methyl-terminated amorphous SiO2 with residual OH (2.8 Si-CH3 and 1.4 OH per nm²), a model of SiOCH, tricarbonyl(trimethylenemethane)ruthenium adsorbed on a full inhibitor layer of butyl(dimethylamino)dimethylsilane (bound by SiMe2(nBu)(NMe2) + H* → SiC6H15* + C2H7N; 0.7 per nm²), simulation cell cross-section 1.45 nm²
functional: rev-vdW-DF2//r2SCAN+rVV10
remark: not checked against measurements; one patch of a glass that a learned potential made; the slab may have a lower form
molecular adsorption energy (negative if bound): -0.53 eV